{"formula": "Si(111) with every top Si atom bearing a single F", "case": "etch step (*Si)2SiF2 + Br(g) → (*Si)SiBrF2 + *Si• (Br• breaking the Si-Si back bond; once the site has reacted with 1 F2), 1.15 nm^2 surface supercell", "xc": "HSE06-D3(BJ)//r2SCAN+rVV10 with a ωB97M-V cluster correction", "remark": "not checked against measurements; an adsorbed atom starts beneath the surface; without the halogen atom's spin-orbit coupling", "adsorption energy of the reactant in the initial state, negative when bound [eV]": -0.12}
{"formula": "amorphous SiO₂ containing 1.4 free OH per nm²", "case": "ligand transfer O* + GeF4 → O-GeF3* + F*, which hands F to a top Si atom (originally bonded to 4 O), 1.45 nm^2 surface supercell", "xc": "r2SCAN+rVV10", "remark": "not checked against measurements; one patch of a glass that a learned potential made; the site is in a strained three-membered ring; the surface is metastable, as it has a lower form", "adsorption energy of the reactant in the initial state, negative when bound [eV]": -0.68, "product energy with respect to the separated reactants [eV]": -2.14}
{"formula": "bare monoclinic ZrO2(-111)", "case": "reaction Ti(NMe2)4 → Ti(NMe2)3* + NMe2* (dissociative adsorption), 1.33 nm² cell", "xc": "RPBE//r2SCAN+rVV10", "remark": "not checked against measurements", "pre-reaction adsorption energy (negative = energetically favorable) [eV]": 0.73, "energy change on forming the product from the separated reactants [eV]": 0.58, "E_product − E_separated reactants at the lowest-energy site found [eV]": -0.25}
{"formula": "TiN(111), with a full layer of NH in the places of the next N", "case": "reaction N-TiF3* + NH3 → N-TiF2(NH2)* + HF (co-reactant's ligand exchange; following N-H* + TiF4 → N-TiF3* + HF; the grafted Ti is bonded to one N of the surface), 0.93 nm² cell", "xc": "rev-vdW-DF2//r2SCAN+rVV10", "remark": "not checked against measurements", "ΔE_ads before reaction (negative if bound) [eV]": -0.42, "net reaction energy including product desorption, from separated reactants to separated products [eV]": 1.26, "reaction energy ΔE, separated reactants → adsorbed products (before desorption) [eV]": 0.64, "desorption energy of the gas-phase product [eV]": 0.62}
{"formula": "H-covered Ge(111) with one adatom bound to each topmost Ge", "case": "etch step (*Ge)SiI3 + HCl(g) → *GeH + SiI3Cl(g) (HCl breaking the last Si-Ge back bond), supercell cross-section 1.25 nm²", "xc": "rev-vdW-DF2//r2SCAN+rVV10", "remark": "not checked against measurements", "energy of adsorption before reaction (negative = favourable) [eV]": -0.24, "reaction energy ΔEr (free reactants → free products) [eV]": -0.04, "energy of the adsorbed products relative to the separated reactants [eV]": -0.44, "desorption energy E_des of the volatile product [eV]": 0.40}
{"formula": "hydroxylated m-HfO₂(-111) slab carrying 2.3 terminal OH and 2.3 bridging OH groups per square nanometre", "case": "reaction O-H* + TaF5 → O-TaF4* + HF (first ligand exchange), slab area 1.31 nm² per cell", "xc": "HSE06-D3(BJ)//r2SCAN+rVV10", "remark": "not checked against measurements", "pre-reaction adsorption energy (negative = energetically favorable) [eV]": -3.67, "reaction energy after byproduct desorption, relative to the separated reactants [eV]": -1.91, "ΔE from infinitely separated reactants to infinitely separated products for the best of the sites tested [eV]": -2.35, "ΔE (separated reactants → adsorbed products, before desorption) [eV]": -2.44, "E_des of the gas-phase product [eV]": 0.53}
{"formula": "Si₀.₅Ge₀.₅(100)-(2×1) with one F per dimer atom", "case": "etch step (*Si)GeF3 + F2(g) → *SiF + GeF4(g) (F2 breaking the last Ge-Si back bond; once the site has reacted with 2 F2), four-coordinate germanium site, initial bond distances 1.70, 1.74 and 1.75 Å to fluorine and 2.38 Å to silicon, 1.22 nm² cell", "xc": "ωB97M-V//r2SCAN+rVV10", "remark": "not checked against measurements; one random arrangement of the alloy", "adsorption energy of the reactant in the initial state, negative when bound [eV]": -0.13}
{"formula": "(10-10) face of beta-Si₃N₄ carrying 4.5 NH₂ and 4.5 NH groups per square nanometer", "case": "etch step (*N)3Si(NH2) + HCl(g) → (*N)3SiCl + NH3(g) (HCl replacing NH2), supercell cross-section 1.32 nm²", "xc": "HSE06-D3(BJ)//r2SCAN+rVV10 with a CCSD(T) cluster correction", "remark": "not checked against measurements; a proton is already shared or passed in the adsorbed state", "energy of adsorption before reaction (negative = favourable) [eV]": -1.38}
{"formula": "bare GaAs film surface, (110) orientation", "case": "reaction TiCl4 → TiCl3* + Cl* (dissociative adsorption), periodic surface cell, 1.35 nm²", "xc": "r2SCAN+rVV10", "remark": "not checked against measurements", "ΔE_ads before reaction (negative if bound) [eV]": -0.94, "E_rxn (product vs. separated reactants) [eV]": -1.05}
{"formula": "CoCl2(10-14) with one added CoCl2 unit", "case": "ligand transfer Cl* + H(Me2amd) → Me2amd* + HCl (Me2amd = N,N'-dimethylacetamidinate), which hands Me2amd to the added Co atom (originally bonded to 4 Cl), 1.49 nm² cell", "xc": "rev-vdW-DF2//r2SCAN+rVV10", "remark": "not checked against measurements", "adsorption energy of the reactant in the initial state, negative when bound [eV]": -2.03, "reaction energy ΔE = E(separated products) − E(separated reactants) [eV]": -0.58, "reaction energy before product desorption, relative to the separated reactants [eV]": -0.99, "desorption energy of the volatile product [eV]": 0.41}
{"formula": "bare rutile GeO₂(110) slab", "case": "etch step ClF3(g) → ClF2 (on 1 O) + F (on 1 Ge) (ClF3 breaking its Cl-F bond), supercell cross-section 1.07 nm²", "xc": "RPBE//r2SCAN+rVV10", "remark": "not checked against measurements; sensitive to the slab's thickness", "energy of adsorption before reaction (negative = favourable) [eV]": 0.10, "energy of reaction (infinitely separated reactants to product) [eV]": -0.91}
{"formula": "otherwise unpassivated AlSb(110) surface", "case": "reaction PH3(g) + Cl* → PH2* + HCl(g) (exchange with a surface group; the molecule's H atom bonds to the surface group's Cl atom, and the rest of the molecule stays on the surface) at a surface Al atom, neighbouring Sb capped by H, 1.61 nm² simulation cell", "xc": "ωB97M-V//r2SCAN+rVV10", "remark": "not checked against measurements", "ΔE_ads before reaction (negative if bound) [eV]": -1.14, "net reaction energy including product desorption, from separated reactants to separated products [eV]": 1.14}